Simulation summary

[LAK ΔSCF on r2SCAN geometries] amorphous In-Ga-Zn oxide (In:Ga:Zn = 5:1:3), In atom (with a share of the trapped electrons; neighbours O at 2.11, 2.16, 2.20 and 2.42 Å; nearest metal In at 2.92 Å; 1.77 Å from the defect) at an O vacancy (charge 0; the missing O was bonded to 3 In and 1 Zn; nearest metals In at 1.7 Å, In at 1.8 Å, In at 2.7 Å, Zn at 2.7 Å and In at 3.6 Å) (remark: not checked against measurements; a learned potential made the glass): indium 3d core-level binding energy minus its mean value in the film without defects = -0.19 eV